Cd2Zn3S3Se2(11-20) (R3m, #160), 8.0 Å thick by GGA-PBEsol => CBM depth below vacuum 4.1 eV
TlI3(001) (Pnma, #62), 9.6 Å thick by optPBE-vdW => CBM depth below vacuum 4.4 eV
YCuSTe(010) (P21/c, #14), 3.7 Å thick by GGA-PBEsol => CBM depth below vacuum 2.8 eV
RbIn4I5(100) (I4/m, #87), 10.9 Å thick by GGA-PBEsol => CBM depth below vacuum 2.8 eV
SnGeS2Se2 (Cm, #8), sheet, 2 layers thick by TM (remark: doubtful) => CBM depth below vacuum 5.3 eV
CoPSe(001) (P213, #198), 11.0 Å thick by HSEsol => CBM depth below vacuum 4.6 eV
SbAlTe3(001) (P-1, #2), 21.5 Å thick by r2SCAN meta-GGA => CBM depth below vacuum 4.4 eV
WMoS2Se2 (P2/m), sheet, 1 layer by rVV10 (remark: doubtful) => CBM depth below vacuum 4.5 eV
CsF2(001) (I4/mmm, #139), 14.2 Å thick by GGA-PBEsol => CBM depth below vacuum 6.5 eV
Mg3Hf2TiN6, (100) film, about 13 Å thick (on the ordered crystal's own axes) by HSE06 hybrid DFT => CBM depth below vacuum 2.5 eV
HgZn2S3 (Imm2), (100) surface, 7.8 Å film by EV93 => CBM depth below vacuum 3.6 eV
Al2Ge2O7(010) (P21/c, #14), 14.4 Å thick by HSEsol => CBM depth below vacuum 4.2 eV
InSbS4 (P2/m), sheet, 3 layers by r²SCAN+rVV10 => CBM depth below vacuum 6.0 eV
Ba2SrS3(010) (Immm, #71), 9.3 Å thick by DFT-LDA => CBM depth below vacuum 2.5 eV
ordered AlP0.5As0.5(11-20) (R-3m, #166), 7.2 Å thick by HSE06 hybrid DFT => CBM depth below vacuum 4.7 eV
Ag2SO3 (P21/c), (001) surface, 9.4 Å film by HSE12 => CBM depth below vacuum 2.7 eV